First-principles data

compound & space group & functional & remark & result \\
\hline
monoclinic Cs$_4$PrDy$_2$BiSeS$_7$ & Cm & HSE06 & 4f levels left out & calculated least direct gap 3.22 eV \\
orthorhombic PdBr$_2$ & Pnnm & r2SCAN & - & shear modulus 6 GPa; Young's modulus 15 GPa \\